First-principles data

We ran MACE-MPA-0 (machine-learned potential) on orthorhombic ordered Na0.5Li0.5O (Cmmm) (remark: doubtful: the cell and its end members may not have kept one structure) and found that its mixing energy relative to LiO and NaO in the P42/mnm structure is 24.22 meV atom⁻¹.

When Zn substituting for Ga in rock-salt GaTe (Fm-3m) (1 in 27) is calculated with LDA (remark: doubtful), the N(E) within ~0.4 eV of EF is 0.441 states/eV per atom.

When an isolated sheet of SbSeO is calculated with PBEsol, the ionization potential is 4.80 eV.

We ran PBEsol+DMFT on tetragonal ordered Zr0.6Ti0.4N (I4/mmm) and found that its highest long-lived on-site d-electron moment in the paramagnetic (PM) phase is 0.151 μB, its maximum instantaneous local moment of a d shell is 1.451 μB and its mass enhancement m*/m is 1.166.

We ran r²SCAN+SOC on a (10-10)-oriented hexagonal Mg3Y3PtPd2 surface (P-62m) (slab thickness = 6.3 Å) (remark: doubtful: it includes the strain energy of another functional's geometry) and found that its E_surf is 1.21 J m-2.

We ran HISS on a (100)-oriented tetragonal SrCuPtGe2 surface (I-4m2) (slab thickness = 6.4 Å) and found that its work function Φ is 3.73 eV.

We ran PBEsol+DMFT on tetragonal BaNiGa3 (I4mm) and found that its highest long-lived on-site d-electron moment in the paramagnetic (PM) phase is 0.077 μB, its maximum instantaneous local moment of a d shell is 0.979 μB and its mass enhancement m*/m is 1.132.

We ran HSE06 on a (10-10)-oriented hexagonal CdZn2S2Se surface (P63mc) (slab thickness = 6.8 Å) and found that its theoretical smallest direct gap is 2.802 eV.

When a C dopant on a N site (C_N) (site 2 of 2) in orthorhombic B5N3P2 (Imm2) (site fraction 1/21) is calculated with r²SCAN, the theoretical max. energy gap near EF is 0.201 eV and the theoretical gap between the highest occupied and lowest unoccupied levels is 0.000 eV.

When a (010)-oriented monoclinic ordered CdS0.75Te0.25 surface (Cm) (slab thickness = 10.6 Å) is calculated with r²SCAN+rVV10, the electron affinity (EA) is 4.08 eV.

When BaIn2O4 (Fd-3m) is calculated with PBEsol, the polycrystalline longitudinal sound velocity is 4.833 km/s, the speed of sound (shear waves, polycrystal) is 1.933 km/s and the θD from the mean sound velocity is 258.8 K.

When monoclinic Rb2ZrCl4Br2 (C2/m) is calculated with PET-OMAD-S+D3(BJ) (machine-learned potential) (remark: doubtful), the formation enthalpy is -2.04 eV per atom.

We ran HSE06 on monoclinic BaAgI3 (C2/m) and found that its a-axis lattice constant is 15.33 Å, its lattice constant b is 10.73 Å, its c-axis lattice parameter is 5.117 Å, its volumetric mass density is 4.940 g/cm³, its ⟨dNN⟩ is 2.978 Å and its conventional unit cell angle β is 90.73 °.

We ran PBEsol on a (110)-oriented cubic Mg2AuAg surface (Fm-3m) (slab thickness = 13.9 Å) and found that its E_surf is 0.98 J m-2.

We ran LDA on a neutral missing Cd atom (v_Cd) (next to 1 O) in trigonal Cd2OS (P3m1) (36-atom simulation cell) (remark: doubtful) and found that its M_tot per cell is 0.002 μB.

When a Fe dopant on a Ni site (Fe_Ni) in tetragonal Mg2NiAu4 (I4/mmm) (site fraction 1/4) is calculated with PBEsol, the N(E) within ~0.4 eV of EF is 0.376 states/eV per atom, the spin polarization ratio near the Fermi energy is -15.39 %, the M_tot per cell is 2.39 μB and the highest spin moment of any atom is 2.630 μB.